Calculated properties

[DFT-r2SCAN] SrPdSn2Si (I4mm, tetragonal) (remark: without LO-TO splitting): maximum zone-center phonon frequency (no LO-TO splitting) = 319 cm^-1
[PET-MAD-S 1.6 (machine-learned potential)] herzenbergite (tin monosulfide), -2.25% uniaxial strain along [010] (remark: without LO-TO splitting): maximum zone-center phonon frequency (no LO-TO splitting) = 278 cm^-1
[HISS] CaIn2SnO6 (R3, rhombohedral) (remark: without LO-TO splitting): maximum zone-center phonon frequency (no LO-TO splitting) = 661 cm^-1
[DFT-PBEsol] HgMn3STe3 (Amm2, orthorhombic), on the lattice of HgZn3STe3 (remark: without LO-TO splitting): maximum zone-center phonon frequency (no LO-TO splitting) = 326 cm^-1
[DFT (LDA)] Zn2N (Pnnm, orthorhombic) (remark: without LO-TO splitting): maximum zone-center phonon frequency (no LO-TO splitting) = 449 cm^-1
[PET-OMat-S (machine-learned potential)] LuSc2S4 (C2/m, monoclinic) (remark: without LO-TO splitting): maximum zone-center phonon frequency (no LO-TO splitting) = 340 cm^-1
[DFT-PBEsol] PbSn3Te4 (Cmmm) (remark: without LO-TO splitting): maximum zone-center phonon frequency (no LO-TO splitting) = 116 cm^-1
[DFT-PBEsol] SrOs2O6 (P-31m) (remark: without LO-TO splitting): maximum zone-center phonon frequency (no LO-TO splitting) = 654 cm^-1
[r2SCAN+D3(BJ)-ATM] MgCdHg2Se4 (Pm, monoclinic) (remark: without LO-TO splitting): maximum zone-center phonon frequency (no LO-TO splitting) = 281 cm^-1
[DFT-PBEsol] cubic zirconium carbide, -1% uniaxial strain along [111] (remark: without LO-TO splitting): maximum zone-center phonon frequency (no LO-TO splitting) = 449 cm^-1; vs experiment: unstrained ZrC (Fm-3m): zone-centre TO phonon 13 THz (zone-centre optical mode, TO and LO not distinguished)
[DFT-PBEsol] AlBN2 (R3m) (remark: without LO-TO splitting): maximum zone-center phonon frequency (no LO-TO splitting) = 1024 cm^-1
[PET-OMat-S+D3(BJ) (machine-learned potential)] BeHgZn3S5 (R3m) (remark: without LO-TO splitting): maximum zone-center phonon frequency (no LO-TO splitting) = 605 cm^-1
[DFT-PBEsol] MoAlGe (P3212, trigonal), on the lattice of MoSiGe (remark: without LO-TO splitting): maximum zone-center phonon frequency (no LO-TO splitting) = 382 cm^-1
[PET-OMAD-S (machine-learned potential)] SrAuZn3 (I4mm, tetragonal) (remark: without LO-TO splitting): maximum zone-center phonon frequency (no LO-TO splitting) = 170 cm^-1
[MACE-MPA-0 (machine-learned potential)] In4AlGaP4Sb2 (P1) (remark: without LO-TO splitting): maximum zone-center phonon frequency (no LO-TO splitting) = 398 cm^-1
[EAM (force field)] Ni7Ag (Fm-3m, cubic) (remark: without LO-TO splitting): maximum zone-center phonon frequency (no LO-TO splitting) = 311 cm^-1